[GGA-PBEsol] GeSe2, sheet, +1.6% biaxial strain in its plane: electron affinity = 5.85 eV
[HSE06@PBE] Ge2SeTe, isolated sheet, under an in-plane biaxial strain of +1.5%: electron affinity = 3.48 eV
[LDA] germanium monoselenide, isolated sheet: electron affinity = 3.65 eV
[PBE0@PBE] Al2SeS, isolated sheet: electron affinity = 2.87 eV
[r²SCAN] WTe2, sheet: electron affinity = 3.75 eV
[RPBE+SOC] hafnium diselenide, isolated sheet: electron affinity = 4.82 eV
[r²SCAN] Sn2ZrSe6, sheet: electron affinity = 5.55 eV
[rSCAN] tungsten disulphide, isolated sheet, uniaxial strain of +4.5% parallel to the shortest primitive vector: electron affinity = 4.40 eV
[r²SCAN] Ge2SSe, isolated sheet (remark: doubtful: it relaxed to a cell whose proportions differ from the given one's by over 8%): electron affinity = 3.35 eV
[LDA] gallium(II) selenide, isolated sheet: electron affinity = 3.91 eV
[rSCAN] Sc2Se2Te, isolated sheet (remark: doubtful): electron affinity = 4.96 eV
[SCAN] Bi3SbTe6, isolated sheet, uniaxial strain of +2% parallel to the shortest primitive vector: electron affinity = 4.66 eV
[GGA-PBE] TiS2, sheet, on the lattice of SnS2: electron affinity = 5.76 eV
[GGA-PBE] Sn3ZnO4, isolated sheet, under an in-plane biaxial strain of +1.5% (remark: doubtful): electron affinity = 2.46 eV
[BLYP] TiSnS4, isolated sheet: electron affinity = 6.13 eV
[r²SCAN] Sn3S2Se4, isolated sheet, under an in-plane biaxial strain of +1.6% (remark: doubtful): electron affinity = 5.22 eV